Sr2Bi3 (Pnna), electrons
functional: r2SCAN + spin-orbit coupling
remark: The undoped crystal's own electrons and holes change the coefficient by 10 μV/K or more up to 10²¹ per cm³ at 300 K, up to 10²¹ at 600 K and up to 10²¹ at 900 K, and the second set's often at heavier doping and lower temperature too. Those values hang on the overlap, and on giving electrons and holes the same relaxation time. r2SCAN can close a real gap. HSE06 gives these bands no gap
Seebeck coefficient at 300 K (doping 1e+18 per cm³): -9 μV/K
Seebeck coefficient at 300 K (doping 1e+19 per cm³): -9 μV/K

hexagonal Na3Bi (P63/mmc, No. 194), hole carriers
functional: HSE06 + spin-orbit coupling
Seebeck coefficient at 300 K (doping 1e+18 per cm³): 7 μV/K
Seebeck coefficient at 300 K (doping 1e+19 per cm³): 139 μV/K

indium sulfide In4S3 (Pnnm, No. 58), hole carriers
functional: r2SCAN + spin-orbit coupling
remark: The undoped crystal's own electrons and holes change the coefficient by 10 μV/K or more up to 10¹⁸ per cm³ at 900 K, and the second set's often at heavier doping and lower temperature too. Those values hang on the gap, and on giving electrons and holes the same relaxation time. r2SCAN usually makes a gap too narrow. HSE06 gives these bands a gap of 1.03 eV
Seebeck coefficient at 300 K (doping 1e+21 per cm³): 27 μV/K

ZnGeAsP (R3m, No. 160), conduction electrons
functional: HSE06 + spin-orbit coupling
Seebeck coefficient at 300 K (doping 1e+18 per cm³): -68 μV/K
Seebeck coefficient at 300 K (doping 1e+19 per cm³): -71 μV/K
Seebeck coefficient at 300 K (doping 1e+20 per cm³): -70 μV/K

Cu2CdSiS4 (I-42m), holes
functional: HSE06 + spin-orbit coupling
Seebeck coefficient at 300 K (doping 1e+18 per cm³): 625 μV/K
Seebeck coefficient at 300 K (doping 1e+19 per cm³): 428 μV/K
Seebeck coefficient at 300 K (doping 1e+20 per cm³): 242 μV/K
Seebeck coefficient at 300 K (doping 1e+21 per cm³): 95 μV/K

corundum-type Mg4Ta2O9 (P-3c1), electrons
functional: HSE06 + spin-orbit coupling
Seebeck coefficient at 300 K (doping 1e+21 per cm³): -47 μV/K

TaPtTe5 (Cmcm), electrons
functional: r2SCAN + spin-orbit coupling
remark: The undoped crystal's own electrons and holes change the coefficient by 10 μV/K or more up to 10²⁰ per cm³ at 300 K, up to 10²⁰ at 600 K and up to 10²¹ at 900 K, and the second set's often at heavier doping and lower temperature too. Those values, of which some even have their sign reversed, hang on the overlap, and on giving electrons and holes the same relaxation time. r2SCAN can close a real gap
Seebeck coefficient at 300 K (doping 1e+18 per cm³): 3 μV/K
Seebeck coefficient at 300 K (doping 1e+19 per cm³): 3 μV/K
Seebeck coefficient at 300 K (doping 1e+20 per cm³): 3 μV/K

thallium aluminum molybdenum oxide TlAlMo2O8 (P-3m1, No. 164), hole carriers
functional: HSE06 + spin-orbit coupling
Seebeck coefficient at 300 K (doping 1e+18 per cm³): 694 μV/K
Seebeck coefficient at 300 K (doping 1e+19 per cm³): 496 μV/K
Seebeck coefficient at 300 K (doping 1e+20 per cm³): 302 μV/K
Seebeck coefficient at 300 K (doping 1e+21 per cm³): 129 μV/K